Relaxed structures from a DFT study of Ti(NMe2)4 adsorbed on fluorinated anatase TiO2(101), with 5.2 terminal F and 5.2 bridging F per nm²

They can include metastable forms and reference structures, such as a clean host or a free molecule. Learned potentials proposed many of the starting structures, and made any amorphous part.

A slab (C8F24H24N4O84Ti49), relaxed in r2SCAN+rVV10 with the first 42 atoms held:
193
Lattice="11.3252 0 0 0 10.2475 0 0 0 39" pbc="T T F"
F 3.767 3.546 5.002
F 7.538 3.544 5.002
F 11.314 3.545 5
F 1.879 8.669 5.002
F 5.65 8.667 5.001
F 9.429 8.669 5.001
F 3.764 1.224 6.089
F 7.542 1.224 6.09
F 11.317 1.224 6.089
F 1.877 6.347 6.089
F 5.652 6.347 6.089
F 9.429 6.348 6.089
Ti 3.766 3.128 6.697
Ti 7.542 3.128 6.697
Ti 11.317 3.127 6.695
Ti 1.878 8.25 6.697
Ti 5.652 8.25 6.696
Ti 9.428 8.251 6.696
O 1.878 3.411 6.979
O 5.653 3.412 6.982
O 9.428 3.411 6.98
O 3.765 8.535 6.982
O 7.541 8.535 6.98
O 11.316 8.536 6.98
O 3.765 4.921 7.495
O 7.541 4.921 7.494
O 11.316 4.92 7.494
O 1.878 10.044 7.495
O 5.653 10.044 7.493
O 9.428 10.045 7.494
Ti 3.766 0.142 7.724
Ti 7.541 0.141 7.724
Ti 11.317 0.142 7.724
Ti 1.879 5.265 7.725
Ti 5.654 5.265 7.725
Ti 9.43 5.266 7.725
O 3.767 1.957 8.402
O 7.542 1.957 8.403
O 11.316 1.958 8.403
O 1.879 7.081 8.402
O 5.655 7.081 8.403
O 9.43 7.081 8.403
O 1.878 4.924 9.572
O 5.654 4.924 9.572
O 9.429 4.924 9.572
O 3.767 10.047 9.572
O 7.54 10.046 9.573
O 11.316 10.047 9.572
Ti 3.765 1.677 10.266
Ti 7.543 1.677 10.265
Ti 11.316 1.676 10.265
Ti 1.878 6.802 10.265
Ti 5.654 6.805 10.266
Ti 9.43 6.801 10.266
O 1.878 2.024 10.463
O 5.654 2.023 10.463
O 9.429 2.023 10.464
O 3.767 7.148 10.463
O 7.542 7.149 10.464
O 11.316 7.148 10.464
O 3.766 3.505 11.04
O 7.541 3.505 11.04
O 11.316 3.505 11.043
O 1.879 8.63 11.042
O 5.654 8.629 11.044
O 9.429 8.629 11.043
Ti 1.878 3.857 11.212
Ti 5.654 3.857 11.204
Ti 9.429 3.858 11.213
Ti 3.765 8.982 11.212
Ti 7.543 8.982 11.214
Ti 11.316 8.982 11.215
O 3.764 0.59 11.911
O 7.543 0.59 11.912
O 11.316 0.59 11.912
O 1.88 5.714 11.911
O 5.656 5.713 11.911
O 9.428 5.713 11.912
O 1.879 3.555 13.107
O 5.654 3.551 13.103
O 9.427 3.553 13.109
O 3.765 8.678 13.108
O 7.543 8.678 13.112
O 11.316 8.677 13.108
Ti 3.764 0.287 13.774
Ti 7.543 0.287 13.775
Ti 11.316 0.285 13.775
Ti 1.878 5.413 13.772
Ti 5.655 5.419 13.771
Ti 9.431 5.412 13.774
O 1.879 0.642 13.973
O 5.654 0.645 13.966
O 9.428 0.641 13.976
O 3.767 5.768 13.973
O 7.542 5.767 13.977
O 11.317 5.768 13.971
O 3.767 2.118 14.565
O 7.541 2.118 14.568
O 11.316 2.117 14.567
O 1.88 7.243 14.566
O 5.655 7.241 14.565
O 9.429 7.243 14.567
Ti 1.877 2.465 14.732
Ti 5.653 2.468 14.706
Ti 9.429 2.466 14.731
Ti 3.765 7.591 14.731
Ti 7.544 7.591 14.736
Ti 11.317 7.589 14.739
O 5.654 4.344 15.432
O 9.437 4.349 15.441
O 1.877 4.352 15.439
O 3.773 9.476 15.442
O 7.532 9.479 15.447
O 11.319 9.472 15.441
O 1.88 2.195 16.63
O 5.653 2.184 16.634
O 9.425 2.193 16.635
O 3.767 7.321 16.63
O 7.545 7.323 16.637
O 11.315 7.316 16.633
Ti 1.873 4.027 17.254
Ti 9.436 4.028 17.259
Ti 5.66 4.066 17.251
Ti 11.317 9.15 17.26
Ti 3.762 9.16 17.262
Ti 7.545 9.153 17.264
O 3.766 4.368 17.517
O 7.551 4.386 17.5
O 11.316 4.376 17.519
O 1.88 9.495 17.514
O 5.655 9.514 17.53
O 9.426 9.505 17.506
O 3.765 0.763 18.046
O 11.319 0.755 18.044
O 1.88 5.882 18.047
O 5.656 5.884 18.025
O 7.536 0.753 18.093
O 9.432 5.881 18.07
Ti 5.654 1.085 18.226
Ti 1.875 1.045 18.306
Ti 9.436 1.047 18.3
Ti 3.757 6.168 18.284
Ti 7.556 6.168 18.308
Ti 11.32 6.172 18.323
F 1.858 2.945 18.929
F 9.421 2.946 18.935
F 5.706 2.983 18.908
F 3.769 8.073 18.925
F 7.557 8.07 18.937
F 11.313 8.072 18.934
F 1.886 0.63 20.028
F 9.467 0.623 20.024
F 7.5 5.743 20.027
F 0.015 5.755 20.037
F 3.79 5.769 20.014
F 5.569 0.768 20.066
H 5.533 7.568 20.683
H 3.017 3.334 20.929
H 4.78 3.296 20.942
H 6.817 2.985 21.214
H 8.496 2.422 21.29
H 3.14 7.825 21.3
H 6.717 8.668 21.378
C 3.896 3.188 21.566
C 5.792 8.122 21.59
C 7.558 2.505 21.852
N 4.726 9.026 21.966
Ti 5.231 0.576 22.197
N 3.855 1.898 22.215
C 3.459 8.373 22.192
H 9.016 0.344 22.335
N 7.11 1.216 22.306
H 1.758 1.775 22.313
H 3.898 4.004 22.305
H 6.003 7.383 22.378
H 2.686 9.103 22.43
H 7.757 3.176 22.705
C 8.135 0.465 22.976
C 2.635 1.716 22.968
H 3.524 7.645 23.016
H 7.771 9.726 23.269
H 2.63 0.751 23.478
H 2.537 2.498 23.737
H 8.466 0.984 23.892
N 5.287 0.471 24.196
H 5.43 2.551 24.343
H 5.172 8.647 24.421
C 5.514 1.663 24.969
C 5.359 9.54 25.012
H 6.513 1.656 25.434
H 6.349 9.444 25.489
H 4.786 1.742 25.791
H 4.63 9.583 25.836

A slab (C8F24H24N4O84Ti49), relaxed in r2SCAN+rVV10 with the first 42 atoms held:
193
Lattice="11.3252 0 0 0 10.2475 0 0 0 39" pbc="T T F"
F 3.767 3.546 5.002
F 7.538 3.544 5.002
F 11.314 3.545 5
F 1.879 8.669 5.002
F 5.65 8.667 5.001
F 9.429 8.669 5.001
F 3.764 1.224 6.089
F 7.542 1.224 6.09
F 11.317 1.224 6.089
F 1.877 6.347 6.089
F 5.652 6.347 6.089
F 9.429 6.348 6.089
Ti 3.766 3.128 6.697
Ti 7.542 3.128 6.697
Ti 11.317 3.127 6.695
Ti 1.878 8.25 6.697
Ti 5.652 8.25 6.696
Ti 9.428 8.251 6.696
O 1.878 3.411 6.979
O 5.653 3.412 6.982
O 9.428 3.411 6.98
O 3.765 8.535 6.982
O 7.541 8.535 6.98
O 11.316 8.536 6.98
O 3.765 4.921 7.495
O 7.541 4.921 7.494
O 11.316 4.92 7.494
O 1.878 10.044 7.495
O 5.653 10.044 7.493
O 9.428 10.045 7.494
Ti 3.766 0.142 7.724
Ti 7.541 0.141 7.724
Ti 11.317 0.142 7.724
Ti 1.879 5.265 7.725
Ti 5.654 5.265 7.725
Ti 9.43 5.266 7.725
O 3.767 1.957 8.402
O 7.542 1.957 8.403
O 11.316 1.958 8.403
O 1.879 7.081 8.402
O 5.655 7.081 8.403
O 9.43 7.081 8.403
O 1.879 4.924 9.571
O 5.654 4.924 9.572
O 9.429 4.924 9.571
O 3.767 10.047 9.574
O 7.541 10.047 9.572
O 11.317 10.047 9.572
Ti 3.768 1.677 10.266
Ti 7.543 1.676 10.265
Ti 11.317 1.677 10.265
Ti 1.879 6.804 10.265
Ti 5.656 6.803 10.266
Ti 9.43 6.802 10.266
O 1.881 2.022 10.464
O 5.655 2.023 10.464
O 9.43 2.022 10.465
O 7.542 7.149 10.463
O 3.768 7.15 10.463
O 11.318 7.15 10.462
O 3.768 3.506 11.037
O 7.543 3.506 11.039
O 11.318 3.506 11.037
O 1.881 8.63 11.046
O 5.655 8.629 11.045
O 9.43 8.63 11.044
Ti 1.88 3.856 11.208
Ti 5.656 3.858 11.21
Ti 9.43 3.858 11.213
Ti 3.768 8.983 11.213
Ti 7.543 8.982 11.215
Ti 11.317 8.983 11.215
O 3.77 0.589 11.917
O 7.542 0.59 11.914
O 11.319 0.59 11.913
O 1.88 5.715 11.907
O 5.656 5.714 11.909
O 9.431 5.715 11.909
O 1.882 3.555 13.1
O 5.656 3.556 13.106
O 9.432 3.557 13.104
O 3.77 8.675 13.115
O 7.543 8.677 13.11
O 11.318 8.678 13.111
Ti 3.771 0.286 13.779
Ti 7.546 0.287 13.776
Ti 11.318 0.287 13.775
Ti 1.88 5.417 13.767
Ti 5.659 5.416 13.771
Ti 9.431 5.414 13.772
O 1.884 0.641 13.975
O 5.656 0.64 13.982
O 9.432 0.64 13.977
O 3.769 5.77 13.968
O 7.544 5.773 13.966
O 11.318 5.773 13.967
O 3.771 2.12 14.56
O 7.544 2.12 14.559
O 11.319 2.121 14.556
O 1.883 7.241 14.571
O 5.655 7.242 14.571
O 9.431 7.243 14.575
Ti 1.882 2.466 14.721
Ti 5.659 2.47 14.727
Ti 9.433 2.467 14.733
Ti 3.769 7.589 14.727
Ti 7.545 7.592 14.736
Ti 11.319 7.591 14.736
O 1.877 4.354 15.425
O 5.663 4.358 15.435
O 9.426 4.352 15.434
O 0.002 9.477 15.446
O 7.544 9.474 15.443
O 3.765 9.465 15.455
O 1.882 2.199 16.619
O 5.663 2.205 16.629
O 9.434 2.199 16.626
O 0.003 7.321 16.634
O 3.775 7.299 16.648
O 7.534 7.32 16.637
Ti 1.874 4.048 17.242
Ti 5.662 4.043 17.254
Ti 9.429 4.034 17.254
Ti 3.774 9.157 17.273
Ti 7.549 9.161 17.265
Ti 11.318 9.155 17.264
O 3.769 4.403 17.483
O 7.542 4.386 17.514
O 11.318 4.381 17.5
O 1.885 9.488 17.547
O 5.658 9.497 17.53
O 9.435 9.499 17.52
O 3.774 0.753 18.042
O 7.548 0.765 18.037
O 11.324 0.762 18.043
O 9.434 5.887 18.03
O 1.879 5.884 18.061
O 5.654 5.875 18.108
Ti 1.881 1.059 18.278
Ti 5.664 1.057 18.29
Ti 9.436 1.052 18.309
Ti 3.764 6.179 18.269
Ti 7.549 6.186 18.302
Ti 11.308 6.173 18.303
F 1.899 2.975 18.893
F 5.622 2.969 18.917
F 9.433 2.956 18.925
F 7.54 8.086 18.932
F 11.301 8.068 18.936
F 3.783 8.046 18.951
F 9.437 0.647 20.025
F 1.899 0.726 20.022
F 5.68 0.705 20.025
F 11.312 5.743 20.026
F 7.627 5.797 20.029
F 3.705 5.669 20.066
H 1.837 8.672 20.619
H 3.016 3.234 21.122
H 4.073 9.579 21.053
H 1.255 3.202 21.229
H 5.032 3.594 21.258
H 6.724 4.09 21.255
H 1.29 7.251 21.504
C 1.893 8.16 21.584
C 2.175 3.392 21.794
C 5.816 4.044 21.865
N 3.268 7.851 21.921
C 4.115 9.015 21.988
Ti 3.629 6.037 22.245
H 5.157 8.733 22.159
N 2.176 4.721 22.343
N 5.432 5.354 22.331
H 1.429 8.82 22.332
H 0.083 4.89 22.404
H 7.375 6.146 22.402
H 2.224 2.631 22.591
H 6.022 3.37 22.712
H 3.801 9.698 22.793
C 6.489 6.033 23.037
C 0.958 5.013 23.056
H 0.964 6.032 23.447
H 6.163 7.02 23.369
H 0.834 4.329 23.911
H 6.789 5.464 23.933
N 3.579 6.212 24.233
H 2.956 8.197 24.386
H 4.159 4.214 24.451
C 3.194 7.348 25.022
C 3.864 5.069 25.059
H 2.316 7.117 25.648
H 2.986 4.784 25.659
H 3.995 7.639 25.72
H 4.674 5.287 25.772

A slab (C8F24H24N4O84Ti49), relaxed in r2SCAN+rVV10 with the first 42 atoms held:
193
Lattice="11.3252 0 0 0 10.2475 0 0 0 39" pbc="T T F"
F 3.767 3.546 5.002
F 7.538 3.544 5.002
F 11.314 3.545 5
F 1.879 8.669 5.002
F 5.65 8.667 5.001
F 9.429 8.669 5.001
F 3.764 1.224 6.089
F 7.542 1.224 6.09
F 11.317 1.224 6.089
F 1.877 6.347 6.089
F 5.652 6.347 6.089
F 9.429 6.348 6.089
Ti 3.766 3.128 6.697
Ti 7.542 3.128 6.697
Ti 11.317 3.127 6.695
Ti 1.878 8.25 6.697
Ti 5.652 8.25 6.696
Ti 9.428 8.251 6.696
O 1.878 3.411 6.979
O 5.653 3.412 6.982
O 9.428 3.411 6.98
O 3.765 8.535 6.982
O 7.541 8.535 6.98
O 11.316 8.536 6.98
O 3.765 4.921 7.495
O 7.541 4.921 7.494
O 11.316 4.92 7.494
O 1.878 10.044 7.495
O 5.653 10.044 7.493
O 9.428 10.045 7.494
Ti 3.766 0.142 7.724
Ti 7.541 0.141 7.724
Ti 11.317 0.142 7.724
Ti 1.879 5.265 7.725
Ti 5.654 5.265 7.725
Ti 9.43 5.266 7.725
O 3.767 1.957 8.402
O 7.542 1.957 8.403
O 11.316 1.958 8.403
O 1.879 7.081 8.402
O 5.655 7.081 8.403
O 9.43 7.081 8.403
O 1.879 4.925 9.57
O 5.652 4.925 9.57
O 9.429 4.928 9.565
O 3.767 10.048 9.57
O 7.541 10.045 9.568
O 11.315 10.047 9.568
Ti 3.766 1.675 10.264
Ti 7.541 1.676 10.266
Ti 11.316 1.676 10.266
Ti 1.879 6.799 10.265
Ti 5.655 6.799 10.265
Ti 9.429 6.807 10.266
O 1.88 2.019 10.467
O 5.653 2.018 10.468
O 9.429 2.019 10.47
O 3.767 7.143 10.469
O 7.54 7.148 10.463
O 11.319 7.147 10.464
O 3.766 3.509 11.022
O 7.538 3.508 11.024
O 11.319 3.508 11.025
O 1.881 8.631 11.03
O 5.653 8.631 11.032
O 9.429 8.634 11.037
Ti 1.88 3.854 11.22
Ti 5.653 3.854 11.22
Ti 9.429 3.859 11.212
Ti 3.767 8.979 11.222
Ti 7.539 8.982 11.218
Ti 11.32 8.981 11.22
O 0.001 0.585 11.905
O 3.766 0.589 11.912
O 7.533 0.583 11.906
O 1.88 5.71 11.912
O 5.66 5.71 11.913
O 9.428 5.727 11.898
O 1.894 3.549 13.099
O 5.637 3.548 13.1
O 9.426 3.578 13.073
O 0.002 8.676 13.101
O 3.767 8.675 13.102
O 7.531 8.675 13.106
Ti 3.767 0.282 13.777
Ti 7.542 0.28 13.778
Ti 11.315 0.28 13.775
Ti 1.882 5.406 13.778
Ti 5.655 5.405 13.779
Ti 9.43 5.419 13.765
O 1.883 0.627 13.983
O 5.65 0.627 13.981
O 9.429 0.62 13.951
O 3.769 5.759 13.98
O 7.54 5.765 13.984
O 11.321 5.766 13.974
O 7.534 2.126 14.489
O 11.322 2.124 14.498
O 9.427 7.256 14.533
O 3.768 2.107 14.589
O 1.882 7.239 14.56
O 5.656 7.239 14.561
Ti 1.872 2.451 14.742
Ti 5.661 2.451 14.743
Ti 9.428 2.45 14.715
Ti 7.543 7.593 14.745
Ti 11.318 7.586 14.747
Ti 3.769 7.584 14.751
O 1.889 4.33 15.432
O 5.654 4.326 15.433
O 9.443 4.364 15.411
O 3.775 9.465 15.433
O 11.306 9.48 15.449
O 7.548 9.487 15.457
O 9.406 2.181 16.52
O 1.801 2.166 16.626
O 5.747 2.162 16.633
O 3.769 7.324 16.623
O 7.559 7.322 16.628
O 11.289 7.31 16.612
Ti 9.437 3.902 17.197
Ti 1.875 4.026 17.264
Ti 5.676 4.036 17.267
Ti 7.595 9.143 17.285
Ti 11.259 9.148 17.274
Ti 3.761 9.201 17.267
O 3.774 4.339 17.516
O 7.574 4.339 17.502
O 11.304 4.336 17.498
O 9.424 9.421 17.531
O 1.858 9.546 17.486
O 5.677 9.547 17.518
O 3.764 0.796 17.962
O 1.883 5.85 18.007
O 5.667 5.857 17.999
O 9.437 5.873 18.055
O 11.25 0.692 18.298
Ti 1.811 1.04 18.305
Ti 5.616 1.05 18.301
Ti 7.589 6.132 18.292
Ti 11.296 6.126 18.296
Ti 3.774 6.158 18.267
O 7.615 0.661 18.401
F 9.473 2.784 18.873
F 1.845 2.955 18.92
F 5.697 2.972 18.918
F 0.132 8.005 18.89
F 7.493 8.018 18.929
F 3.764 8.097 18.894
Ti 9.39 0.816 18.971
F 2.058 0.677 20.022
F 5.384 0.746 20.034
F 7.527 5.68 20.005
F 11.32 5.69 20.011
F 3.785 5.809 19.994
F 9.689 9.507 20.043
H 10.764 2.839 20.739
H 8.326 3.324 20.79
H 0.66 9.233 20.838
H 6.213 8.427 20.935
N 9.203 1.388 20.98
H 7.177 1.992 21.015
H -0.001 1.21 21.17
C 10.53 1.946 21.328
C 8.159 2.371 21.298
H 6.766 10.045 21.347
H 1.012 7.693 21.617
C 6.622 9.037 21.748
C 0.761 8.746 21.802
Ti 9.264 9.753 22.114
H 7.249 6.507 22.174
N 7.867 8.507 22.241
H 1.606 9.207 22.332
H 10.538 2.236 22.381
H 8.161 2.552 22.378
H 5.859 9.107 22.537
N 10.867 8.857 22.575
C 7.754 7.205 22.85
H 8.74 6.803 23.079
H 11.172 7.102 23.695
N 9.016 0.423 23.821
H 7.168 7.258 23.78
C 10.984 8.174 23.847
H 6.923 0.238 23.887
H 11.057 0.806 24.132
H 10.074 8.287 24.438
H 0.5 8.573 24.431
C 7.748 0.628 24.481
C 10.09 1.004 24.593
H 7.556 1.697 24.663
H 9.973 2.095 24.701
H 7.726 0.133 25.464
H 10.107 0.591 25.614

A slab (C8F24H24N4O84Ti49), relaxed in r2SCAN+rVV10 with the first 42 atoms held:
193
Lattice="11.3252 0 0 0 10.2475 0 0 0 39" pbc="T T F"
F 3.767 3.546 5.002
F 7.538 3.544 5.002
F 11.314 3.545 5
F 1.879 8.669 5.002
F 5.65 8.667 5.001
F 9.429 8.669 5.001
F 3.764 1.224 6.089
F 7.542 1.224 6.09
F 11.317 1.224 6.089
F 1.877 6.347 6.089
F 5.652 6.347 6.089
F 9.429 6.348 6.089
Ti 3.766 3.128 6.697
Ti 7.542 3.128 6.697
Ti 11.317 3.127 6.695
Ti 1.878 8.25 6.697
Ti 5.652 8.25 6.696
Ti 9.428 8.251 6.696
O 1.878 3.411 6.979
O 5.653 3.412 6.982
O 9.428 3.411 6.98
O 3.765 8.535 6.982
O 7.541 8.535 6.98
O 11.316 8.536 6.98
O 3.765 4.921 7.495
O 7.541 4.921 7.494
O 11.316 4.92 7.494
O 1.878 10.044 7.495
O 5.653 10.044 7.493
O 9.428 10.045 7.494
Ti 3.766 0.142 7.724
Ti 7.541 0.141 7.724
Ti 11.317 0.142 7.724
Ti 1.879 5.265 7.725
Ti 5.654 5.265 7.725
Ti 9.43 5.266 7.725
O 3.767 1.957 8.402
O 7.542 1.957 8.403
O 11.316 1.958 8.403
O 1.879 7.081 8.402
O 5.655 7.081 8.403
O 9.43 7.081 8.403
O 1.878 4.924 9.572
O 5.653 4.924 9.572
O 9.429 4.924 9.571
O 3.766 10.048 9.572
O 7.54 10.047 9.571
O 11.316 10.048 9.571
Ti 3.766 1.677 10.265
Ti 7.541 1.678 10.265
Ti 11.316 1.679 10.265
Ti 1.879 6.801 10.265
Ti 5.654 6.801 10.266
Ti 9.429 6.801 10.266
O 1.879 2.024 10.464
O 5.653 2.023 10.464
O 9.429 2.023 10.465
O 3.766 7.147 10.464
O 7.541 7.147 10.464
O 11.317 7.147 10.464
O 3.766 3.506 11.038
O 7.541 3.507 11.037
O 11.316 3.507 11.038
O 1.879 8.63 11.038
O 5.653 8.63 11.039
O 9.429 8.63 11.037
Ti 1.879 3.857 11.216
Ti 5.653 3.857 11.216
Ti 9.428 3.857 11.215
Ti 3.767 8.982 11.215
Ti 7.541 8.981 11.213
Ti 11.316 8.982 11.212
O 3.765 0.59 11.911
O 7.54 0.59 11.909
O 11.317 0.591 11.909
O 1.88 5.713 11.911
O 5.653 5.713 11.911
O 9.428 5.714 11.91
O 1.879 3.554 13.106
O 5.652 3.554 13.104
O 9.429 3.554 13.104
O 3.766 8.68 13.107
O 7.542 8.679 13.104
O 11.316 8.68 13.103
Ti 3.765 0.288 13.775
Ti 7.54 0.29 13.772
Ti 11.316 0.292 13.772
Ti 1.879 5.412 13.774
Ti 5.653 5.41 13.774
Ti 9.43 5.412 13.774
O 1.878 0.645 13.973
O 5.652 0.641 13.972
O 9.428 0.642 13.972
O 3.766 5.764 13.977
O 7.542 5.766 13.974
O 11.316 5.768 13.972
O 3.765 2.12 14.561
O 7.541 2.12 14.557
O 11.316 2.12 14.561
O 1.879 7.245 14.555
O 5.653 7.244 14.557
O 9.43 7.244 14.559
Ti 1.878 2.467 14.739
Ti 5.652 2.462 14.739
Ti 9.427 2.464 14.736
Ti 3.767 7.59 14.736
Ti 7.541 7.589 14.732
Ti 11.317 7.593 14.729
O 5.655 4.346 15.435
O 9.433 4.348 15.435
O 1.873 4.352 15.439
O 3.761 9.476 15.443
O 7.536 9.478 15.436
O 11.319 9.478 15.434
O 1.881 2.197 16.633
O 5.654 2.188 16.626
O 9.425 2.192 16.627
O 0 7.325 16.623
O 3.763 7.319 16.626
O 7.54 7.322 16.62
Ti 1.879 4.035 17.261
Ti 5.655 4.022 17.256
Ti 9.428 4.031 17.257
Ti 3.765 9.154 17.264
Ti 7.535 9.159 17.256
Ti 11.313 9.175 17.258
O 3.767 4.369 17.506
O 7.542 4.365 17.507
O 11.316 4.376 17.518
O 1.878 9.495 17.534
O 5.651 9.499 17.518
O 9.422 9.506 17.508
O 11.315 0.764 18.034
O 5.658 5.879 18.023
O 9.425 5.884 18.021
O 3.763 0.757 18.059
O 7.539 0.758 18.06
O 1.882 5.882 18.054
Ti 5.65 1.043 18.326
Ti 9.421 1.046 18.308
Ti 1.879 1.05 18.311
Ti 3.775 6.16 18.298
Ti 7.542 6.163 18.29
Ti 11.313 6.183 18.271
F 5.651 2.945 18.928
F 9.425 2.95 18.926
F 1.871 2.959 18.933
F 3.78 8.057 18.929
F 7.538 8.063 18.918
F 11.278 8.095 18.915
F 5.652 0.623 20.036
F 9.462 0.635 20.031
F 1.848 0.659 20.036
F 3.808 5.712 20.011
F 7.542 5.729 20.006
F 11.292 5.822 20.006
H 1.76 8.375 20.596
H 10.905 3.345 20.994
H 2.188 6.787 21.248
H 7.779 7.734 21.333
H 9.362 8.52 21.366
H 1.835 4.203 21.477
C 1.94 7.811 21.517
H 0.103 9.76 21.775
C 10.58 3.607 22.009
H 9.534 3.909 21.953
C 8.608 8.03 21.982
H 2.812 8.262 22.008
N 0.777 7.85 22.374
C 1.486 4.37 22.506
N 0.072 4.667 22.543
H 7.436 5.674 22.516
H 10.659 2.694 22.618
N 9.155 6.875 22.658
H 8.212 8.765 22.699
C 0.352 9.201 22.686
H 2.07 5.19 22.936
Ti 10.994 6.473 23.028
H 1.713 3.464 23.086
H 1.147 9.753 23.208
C 8.134 6.056 23.271
H 10.791 9.197 23.33
H 8.574 5.2 23.79
H 7.553 6.629 24.009
N 11.16 6.456 24.984
H 10.347 4.53 25.144
H 0.711 8.346 25.2
C 10.696 5.345 25.778
C 0.342 7.523 25.808
H 0.179 4.95 26.412
H 1.169 7.17 26.442
H 9.878 5.644 26.451
H 10.891 7.91 26.487

A slab (C8F24H24N4O84Ti49, net moment 2 μB), relaxed in r2SCAN+rVV10 with the first 42 atoms held:
193
Lattice="11.3252 0 0 0 10.2475 0 0 0 39" pbc="T T F"
F 3.767 3.546 5.002
F 7.538 3.544 5.002
F 11.314 3.545 5
F 1.879 8.669 5.002
F 5.65 8.667 5.001
F 9.429 8.669 5.001
F 3.764 1.224 6.089
F 7.542 1.224 6.09
F 11.317 1.224 6.089
F 1.877 6.347 6.089
F 5.652 6.347 6.089
F 9.429 6.348 6.089
Ti 3.766 3.128 6.697
Ti 7.542 3.128 6.697
Ti 11.317 3.127 6.695
Ti 1.878 8.25 6.697
Ti 5.652 8.25 6.696
Ti 9.428 8.251 6.696
O 1.878 3.411 6.979
O 5.653 3.412 6.982
O 9.428 3.411 6.98
O 3.765 8.535 6.982
O 7.541 8.535 6.98
O 11.316 8.536 6.98
O 3.765 4.921 7.495
O 7.541 4.921 7.494
O 11.316 4.92 7.494
O 1.878 10.044 7.495
O 5.653 10.044 7.493
O 9.428 10.045 7.494
Ti 3.766 0.142 7.724
Ti 7.541 0.141 7.724
Ti 11.317 0.142 7.724
Ti 1.879 5.265 7.725
Ti 5.654 5.265 7.725
Ti 9.43 5.266 7.725
O 3.767 1.957 8.402
O 7.542 1.957 8.403
O 11.316 1.958 8.403
O 1.879 7.081 8.402
O 5.655 7.081 8.403
O 9.43 7.081 8.403
O 1.878 4.924 9.572
O 5.654 4.924 9.572
O 9.429 4.923 9.572
O 3.767 10.047 9.572
O 7.541 10.046 9.573
O 11.316 10.047 9.572
Ti 3.765 1.677 10.266
Ti 7.543 1.677 10.265
Ti 11.316 1.676 10.266
Ti 1.879 6.801 10.266
Ti 5.654 6.805 10.267
Ti 9.43 6.801 10.267
O 1.879 2.024 10.463
O 5.654 2.024 10.463
O 9.429 2.024 10.463
O 3.767 7.149 10.463
O 7.542 7.149 10.464
O 11.317 7.148 10.464
O 3.767 3.505 11.042
O 7.542 3.505 11.042
O 11.317 3.505 11.045
O 1.879 8.629 11.043
O 5.654 8.629 11.045
O 9.43 8.629 11.044
Ti 1.878 3.857 11.212
Ti 5.654 3.857 11.201
Ti 9.43 3.858 11.211
Ti 3.766 8.982 11.211
Ti 7.543 8.982 11.213
Ti 11.317 8.982 11.215
O 3.765 0.589 11.912
O 7.544 0.589 11.912
O 11.317 0.589 11.913
O 1.881 5.714 11.912
O 5.655 5.713 11.912
O 9.429 5.713 11.912
O 1.88 3.554 13.109
O 5.655 3.551 13.104
O 9.428 3.553 13.109
O 3.766 8.677 13.11
O 7.544 8.677 13.112
O 11.317 8.676 13.11
Ti 3.764 0.286 13.774
Ti 7.545 0.286 13.774
Ti 11.317 0.284 13.775
Ti 1.879 5.411 13.772
Ti 5.656 5.42 13.771
Ti 9.432 5.412 13.774
O 1.879 0.642 13.973
O 5.655 0.645 13.965
O 9.43 0.642 13.975
O 3.768 5.768 13.974
O 7.543 5.767 13.976
O 11.318 5.768 13.971
O 3.768 2.117 14.566
O 7.542 2.117 14.57
O 11.317 2.116 14.571
O 1.881 7.242 14.569
O 5.656 7.24 14.569
O 9.43 7.242 14.57
Ti 1.879 2.465 14.732
Ti 5.654 2.468 14.698
Ti 9.431 2.468 14.726
Ti 3.765 7.591 14.73
Ti 7.545 7.591 14.733
Ti 11.319 7.589 14.738
O 5.654 4.343 15.434
O 1.879 4.351 15.442
O 9.439 4.35 15.441
O 3.772 9.476 15.445
O 7.536 9.477 15.446
O 11.321 9.472 15.443
O 1.885 2.193 16.635
O 5.65 2.18 16.633
O 9.426 2.195 16.637
O 3.767 7.32 16.635
O 7.547 7.321 16.639
O 11.317 7.316 16.637
Ti 1.874 4.024 17.255
Ti 9.438 4.031 17.259
Ti 5.661 4.066 17.253
Ti 11.32 9.148 17.26
Ti 3.761 9.156 17.263
Ti 7.549 9.152 17.262
O 3.768 4.365 17.523
O 7.551 4.388 17.499
O 11.318 4.376 17.52
O 1.882 9.496 17.517
O 5.656 9.513 17.521
O 9.43 9.504 17.506
O 11.32 0.756 18.047
O 5.656 5.882 18.028
O 3.769 0.759 18.062
O 7.538 0.752 18.08
O 1.882 5.881 18.052
O 9.433 5.881 18.073
Ti 5.657 1.084 18.208
Ti 1.876 1.045 18.311
Ti 9.439 1.052 18.287
Ti 3.756 6.166 18.286
Ti 7.556 6.17 18.305
Ti 11.321 6.172 18.323
F 1.857 2.945 18.934
F 5.719 2.971 18.91
F 9.418 2.952 18.935
F 3.77 8.071 18.932
F 7.554 8.074 18.939
F 11.316 8.072 18.937
F 1.877 0.63 20.033
F 9.452 0.644 20.02
F 0.014 5.757 20.039
F 3.791 5.767 20.018
F 7.499 5.753 20.029
F 5.609 0.738 20.062
H 5.468 7.554 20.68
H 3.033 3.309 20.938
H 4.793 3.291 20.902
H 6.653 8.691 21.3
H 8.487 2.449 21.395
H 3.129 7.72 21.412
C 3.929 3.162 21.55
H 6.802 2.975 21.557
C 5.756 8.121 21.569
C 7.601 2.412 22.041
N 4.684 9 21.991
Ti 5.255 0.528 22.136
H 9.144 0.255 22.205
N 3.92 1.856 22.172
N 7.212 1.045 22.279
H 3.943 3.963 22.306
C 3.443 8.32 22.271
H 1.834 1.662 22.363
H 6.031 7.396 22.35
H 2.652 9.038 22.487
C 8.262 0.249 22.852
C 2.738 1.65 22.982
H 7.862 2.915 22.984
H 7.94 9.466 22.999
H 3.548 7.639 23.13
H 2.785 0.694 23.507
H 2.646 2.442 23.74
H 8.563 0.658 23.831
N 5.478 0.537 24.147
H 5.301 2.616 24.271
H 5.738 8.725 24.379
C 5.617 1.77 24.88
C 5.849 9.648 24.946
H 6.661 1.935 25.195
H 6.888 9.722 25.305
H 5.012 1.747 25.798
H 5.215 9.587 25.843
